DFT results

melt-quenched TiN thin film on bcc W(100), layer areal density 44 atoms/nm², average of 2 samples, 161 Å² in-plane cell by r2SCAN meta-GGA (remark: a learned potential made the layer; the bare face reconstructs in this cell) -> mean W-N bond length between added atoms and the substrate 2.17 Å, mean W-Ti bond length between added atoms and the substrate 3.02 Å